Computed values

TaAl$_2$ [P6$_2$22, No. 180], 10 GPa by PBEsol -> minimum optical phonon frequency ω$_{min}$ at the Γ point (imaginary modes negative) -73.94 cm-1
NiAs-type aluminum phosphide, 2 GPa by HSE06 -> minimum optical phonon frequency ω$_{min}$ at the Γ point (imaginary modes negative) 193.2 cm-1
VIrGe [F$\bar{4}$3m, No. 216] by PET-OMat-S (machine-learned potential) -> minimum optical phonon frequency ω$_{min}$ at the Γ point (imaginary modes negative) 210.6 cm-1, directionally averaged lattice thermal conductivity κ$_L$ at 300 K 26.12 W/m-K, average lattice thermal conductivity of the isotopically pure crystal at 300 K 26.81 W/m-K
NbTaCr [Imma] by MACE-MPA-0 (machine-learned potential) -> minimum optical phonon frequency ω$_{min}$ at the Γ point (imaginary modes negative) 88.68 cm-1